When InAl4P3Sb2 (R3m) is calculated with HSE06, the theoretical direct band gap is 1.222 eV.
We ran r2SCAN+rVV10 on the neutral N vacancy (site 5 of 6) in monoclinic Ga$_3$AlB$_4$N$_8$ (Cm) (calculated in a cell of 32 atoms) and found that its mean outward NN displacement Δr around the defect is 0.471 Å and its maximum displacement of a host atom from its unrelaxed position is 0.846 Å.
We ran PBEsol on orthorhombic Ta$_8$In$_2$SnPbC$_4$ (Imm2) and found that its density of states within about 0.4 eV of the Fermi energy is 0.445 states/eV per atom and its ΔH$_{mix}$ relative to Ta$_4$InSnC$_2$ (P-6m2) and Ta$_4$InPbC$_2$ (P-6m2) is 1.551 meV atom⁻¹.
When the (10-10) surface plane of hexagonal Y$_3$CoAl$_3$Sn$_2$ (P-62m) (film thickness 12.4 Å) is calculated with LDA (remark: doubtful: it includes the strain energy of another functional's geometry), the E$_{surf}$ is 1.27 J m⁻².
We ran BLYP on the (100) surface of CuZrP2 (P4/nmm) (3.6 Å film) and found that its electron work function is 3.90 eV.
When the (11-20) surface plane of rhombohedral cesium tribromide (R-3m) (film thickness 12.8 Å) is calculated with LDA, the CBM depth below vacuum is 4.65 eV.
We ran HSE06 on tetragonal CoPd$_2$ (I4/mmm) (remark: doubtful: it includes the strain energy of another functional's geometry) and found that its formation energy is -0.36 eV/atom.
We ran HSE06 on Fe on the Mo site (next to 4 S and 2 Se) in orthorhombic Mo$_3$VS$_4$Se$_4$ (Imm2) (substitution level 1/6) and found that its density of states within about 0.4 eV of the Fermi energy is 0.029 states/eV per atom.
We ran SevenNet-0 (machine-learned potential) on Pd on the Cu site in tetragonal SrPt$_2$CuGa (I-4m2) (substitution level 1/5) and found that its substitution energy is -0.26 eV.
We ran r2SCAN on CuTa2Sb3 (P-4m2) and found that its mean atomic volume is 19.7 Å^3/atom.
When the neutral La vacancy (site 2 of 2) in hexagonal LaZnSi (P6$_3$/mmc) (36-atom cell, chemical potentials of the pure elements) is calculated with HSE06 (remark: doubtful: it includes the strain energy of another functional's geometry), the formation energy is 4.42 eV.
We ran PET-OMat-S (machine-learned potential) on tetragonal ScAlGe (I4/mmm) and found that its B$_0$ is 84 GPa.
When Rb2MgHF3 (Immm) is calculated with PBEsol (remark: without LO-TO splitting), the highest Γ-point phonon frequency is 1135 cm⁻¹.
We ran HSE06 on Ga on the Zn site in tetragonal MgAgZn$_2$ (I4/mmm) (substitution level 1/16) and found that its density of states within about 0.4 eV of the Fermi energy is 0.249 states/eV per atom.
We ran TM on Hf on the La site in orthorhombic LaAl$_4$ (Immm) (substitution level 1/5) (remark: doubtful: it includes the strain energy of another functional's geometry) and found that its substitution energy is 2.53 eV.
When the (100) surface of YTiGe (I4/mmm) (8.0 Å film) is calculated with PBEsol, the E$_{surf}$ is 1.69 J m⁻².
We ran PBEsol+DMFT on a neutral Al vacancy (site 3 of 3) in TaCo6Al5 (Cmmm) (36-atom cell) and found that its highest long-lived on-site d-electron moment in the paramagnetic (PM) phase is 0.246 Bohr magnetons and its highest instantaneous on-site magnetic moment of the d electrons is 1.387 Bohr magnetons.
We ran HSE06 on the (110) surface plane of tetragonal Sr$_2$Ca$_2$Mg (I4/mmm) (film thickness 11.7 Å) and found that its electron work function is 2.74 eV.
When the (110) surface plane of tetragonal TaRu$_3$Al$_2$ (P4/mmm) (film thickness 4.3 Å) is calculated with r2SCAN+SOC, the E$_{surf}$ is 2.65 J m⁻².
When a neutral Zn-on-Te antisite (site 3 of 3) in Zn4STe3 (R3m) (32-atom cell) is calculated with rev-vdW-DF2, the theoretical energy gap between occupied and unoccupied states is 0.129 eV.
When Ga on the Pt site in tetragonal PtPdCuSn (I-4m2) (substitution level 1/8) is calculated with r2SCAN, the density of states within about 0.4 eV of the Fermi energy is 0.378 states/eV per atom.
When Hf substituting for Zr (14-fold site) in Zr6TiBi2 (P-62m) (16.7% Hf) is calculated with HSEsol, the density of states within about 0.4 eV of the Fermi energy is 0.508 states/eV per atom.
When a neutral Rh interstitial in orthorhombic Zr$_2$TiRh$_3$ (Immm) (36-atom cell, chemical potentials of the pure elements) is calculated with PBEsol (remark: doubtful: two programs disagree under PBEsol), the formation energy is 2.91 eV.
We ran r2SCAN on the neutral Mg vacancy (next to 2 Cu and 10 Mg) in hexagonal Mg$_{14}$NbCu (P-6m2) (calculated in a cell of 48 atoms) and found that its mean outward NN displacement Δr around the defect is -0.045 Å and its maximum displacement of a host atom from its unrelaxed position is 0.358 Å.
We ran HSE06 on the (010) surface of Hf2Ti3Ge4 (P21/c) (10.3 Å film) and found that its theoretical VBM–CBM gap is 0.00 eV.
When the (100) surface of Fe5Ga (C2/m) (3.4 Å film) is calculated with PBEsol, the E$_{surf}$ is 2.75 J m⁻².
We ran CHGNet 0.3.0 (machine-learned potential) on the (0001) surface of VAu3 (P63/mmc) (9.2 Å film) (remark: not the ground state) and found that its E$_{surf}$ is 0.37 J m⁻².
We ran r2SCAN on monoclinic CdGePAs (Cc) and found that its formation energy is -0.16 eV/atom.
We ran rVV10 on Mo2SSeTe2 (Cm, #8) and found that its mean atomic volume is 23.2 Å^3/atom.
We ran SOGGA11 on the neutral Au vacancy (site 4 of 4) in trigonal Au$_3$CuSn$_4$ (P-3m1) (calculated in a cell of 48 atoms) and found that its density of states within about 0.4 eV of the Fermi energy is 0.358 states/eV per atom.
We ran HSE06+D3(BJ) on Bi on the Te site in rhombohedral magnesium telluride (R-3m) (substitution level 1/14) (remark: doubtful: it includes the strain energy of another functional's geometry) and found that its substitution energy is 2.55 eV.
When the (010) surface plane of orthorhombic ordered K$_{0.6}$Na$_{0.4}$I (Immm) (film thickness 3.4 Å) is calculated with GAM (remark: doubtful: it includes the strain energy of another functional's geometry), the E$_{surf}$ is 0.11 J m⁻².